Simulation summary

[PET-MAD-S 1.6 (machine-learned potential)] Al4PAs2Sb in P3m1: lowest optical phonon at the zone centre (negative if imaginary) = 53.71 cm⁻¹
[MACE-MPA-0 (machine-learned potential)] antiperovskite Sr3NSb in Pm-3m: lowest optical phonon at the zone centre (negative if imaginary) = 62.32 cm⁻¹